Calculated properties

crystal; case; functional; remark; ⁶⁷Zn NMR quadrupolar coupling parameter C_Q [MHz]; quadrupolar asymmetry parameter η_Q
non-crystalline InGaZnO₄; "Zn atom (neighbours O at 1.91, 1.98, 1.98 and 2.09 Å; nearest metal Zn at 2.98 Å; 2.79 Å from the defect) at interstitial H (charge +1; as a hydroxyl; nearest metals In at 2.4 Å, In at 2.7 Å, Zn at 2.8 Å, Ga at 2.8 Å and In at 2.9 Å)"; DFT (r2SCAN); "such values missed their lab check; a learned potential made the glass"; -24.7; 0.40